When the dissociation of adsorbed SiH2I into adsorbed SiHI and H on Mo(110) is calculated with harmonic transition-state theory on r2SCAN+rVV10//rev-vdW-DF2 (remark: the same calculation in rev-vdW-DF2 missed its lab check on barriers), the 200 °C forward rate constant, log10(k/s⁻¹) is 12.7, the 300 °C forward rate constant, log10(k/s⁻¹) is 12.9, the 400 °C forward rate constant, log10(k/s⁻¹) is 13.0 and the log10 of the reverse rate constant in s⁻¹ at 300 °C, per site at unit coverages is 7.8.
We ran harmonic transition-state theory on RPBE//rev-vdW-DF2 on the reaction Ru(EtCp)2* → Ru(EtCp)* + (EtCp)* on Ru(10-15) (remark: the reactant is unbound in this method, so this means little) and found that its 200 °C forward rate constant, log10(k/s⁻¹) is 12.5, its 300 °C forward rate constant, log10(k/s⁻¹) is 12.5 and its 400 °C forward rate constant, log10(k/s⁻¹) is 12.5.
When the reaction N2O* → N2* + O* on Rh(111) is calculated with harmonic transition-state theory on RPBE//rev-vdW-DF2 (remark: the reactant is unbound in this method, so this means little), the 200 °C forward rate constant, log10(k/s⁻¹) is 12.1, the 300 °C forward rate constant, log10(k/s⁻¹) is 12.4 and the 400 °C forward rate constant, log10(k/s⁻¹) is 12.6.
We ran harmonic transition-state theory on RPBE//rev-vdW-DF2 on dissociation of adsorbed B2 into 2 adsorbed B atoms on Ir(111) and found that its 200 °C forward rate constant, log10(k/s⁻¹) is 5.0, its 300 °C forward rate constant, log10(k/s⁻¹) is 6.4, its 400 °C forward rate constant, log10(k/s⁻¹) is 7.3 and its log10 of the reverse rate constant in s⁻¹ at 300 °C, per site at unit coverages is 5.9.